Computed values

monoclinic Hf2S3Se (space group Pm, No. 6), ultrathin sheet, 2 monolayers; LDA; ionization potential 6.15 eV
rhombohedral Y8ZnTe4Se3 (space group R-3m, No. 166), neutral zinc on the yttrium site (next to 2 Se, 3 Te and 1 Zn), 32-atom supercell, elemental reference states; PET-MAD-S 1.6 (machine-learned potential); defect formation energy 2.33 eV